At the PET-OMat-S (machine-learned potential) level, tetragonal SrCaMg4Ag8 (space group P4/mmm) shows a polycrystalline shear modulus in the Voigt-Reuss-Hill approximation of 20.12 GPa, a VRH-averaged elastic modulus E of 53.71 GPa, a maximum zone-centre phonon frequency ω_max of the modelled cell of 334.0 cm^-1, a ΔH_mix relative to CaMg2Ag4 (I4/mmm) and SrMg2Ag4 (I4/mmm) of 1.384 meV atom⁻¹, a ν_VRH of 0.335 and a vL (polycrystal) of 3.665 km s⁻¹.

According to r2SCAN+SOC, CaSn2Te3 (space group Immm) has a computed direct band gap of 0.624 eV.

At the PBEsol level, hexagonal Ru5Rh (space group P-6m2) shows an electronic DOS in a window of about ±0.4 eV centered on the Fermi energy of 0.872 states/eV per atom.

According to r2SCAN, a (0 0 1)-oriented cubic Ti4SnTe8 surface (space group F-43m) (5.6 Å thick film) (remark: doubtful) has a surface energy γ of 0.20 J/m^2.